Calculated properties

half-Heusler SnInLi, interstitial hydrogen
functional: DFT-r2SCAN
change of the cell's net moment with one H atom added: 0.00 μB

Al20Ga6NiNa2O41 (C2/m, #12)
functional: DFT-r2SCAN
volume: 10 Å³/atom

InSbF6 (R-3, #148)
functional: DFT-HSE06
theoretical band gap: 4.5 eV

Pd5Ni2 (P-3, #147), (0001) slab
functional: DFT-r2SCAN
surface energy: 1.3 J/m2

SnMgSe2 (Pnma, #62)
functional: r2SCAN+rVV10
density: 4.64 g/cm³
energy above competing phases: 57 meV/atom
cohesive energy: 3.57 eV/atom

InTlNa2S4 (P2/m, #10)
functional: DFT-r2SCAN
shear modulus: 27 GPa
Young's modulus: 68 GPa

W5Na4S20 (P1, #1)
functional: r2SCAN+rVV10
density: 4.21 g/cm³
energy above competing phases: 52 meV/atom
cohesive energy: 4.44 eV/atom

ordered RhGa0.5Al0.5 (Fm-3m, #225)
functional: DFT-r2SCAN
formation energy: -0.9 eV/atom

aluminium arsenide (Pbam, #55)
functional: DFT-r2SCAN
bulk modulus: 70 GPa
experimental value: AlAs (F-43m): bulk modulus 75.3 GPa

Be4ThN4 (I4/mcm)
functional: SCAN
formation energy: -1.3 eV/atom

Ba7Ca8NiO32 (P1, #1)
functional: DFT-r2SCAN
volume: 15 Å³/atom

ZrSc4N4 (C2/m, #12)
functional: DFT-r2SCAN
bulk modulus: 178 GPa

Ta2BSe2 (R-3m, #166)
functional: r2SCAN+rVV10
shear modulus: 45 GPa
Young's modulus: 114 GPa

Mo16Mg8PoO55 (P1, #1)
functional: DFT-HSE06
formation energy: -2.1 eV/atom

AlRbAs2S5 (P1, #1), (110) slab
functional: DFT-r2SCAN
surface energy: 0.4 J/m2

Sr4GeS2 (I4_1/amd, #141), (112) slab
functional: DFT-r2SCAN
surface energy: 0.7 J/m2